Calculated properties

With r2SCAN + Boltzmann transport, we obtain for ScRh3 [No. 221] (remark: this method missed its lab check) a phonon-limited electrical resistivity at 295 K of 14.1 micro-ohm cm, a phonon-limited electrical resistivity at 373 K of 17.8 micro-ohm cm and a phonon-limited electrical resistivity at 673 K of 31.5 micro-ohm cm.
With HSE06 on r2SCAN geometries, we obtain for R3m-phase InGaZnO4 doped on the In site at Hf/(Hf + In) = 25 at.% (3.1×10²¹ Hf atoms/cm³) (crystal with Ga and Zn in separate layers, periodic array of neutral dopants, at the undoped r2SCAN lattice, no spin-orbit coupling) (remark: not checked against measurements) an electron Fermi energy (E_F − E_c) from the unperturbed host band structure at the same carrier concentration of 2.006 eV and a rigid-band density of states at the Fermi level of the undoped host at the same electron concentration of 3.2e+21 per eV per cm³.
Calculations on OH adsorbed on amorphous InGaZnO4 with 6.9 OH per nm² (coverage 0.86 per nm², intact) with RPBE-D3//r2SCAN+rVV10 (remark: not checked against measurements; one small patch, and a learned potential made the glass; the surface is metastable, as it has a lower form) yield an adsorbate binding energy E_b (more negative = stronger binding) of -1.13 eV.
With PBEsol, we obtain for S in an interstitial position in 4H-SiC [No. 186] (in the lowest form on its migration path) (remark: a rival form or path lies close; not checked against measurements) a V_rel (q = 0) of 17.5 Å3.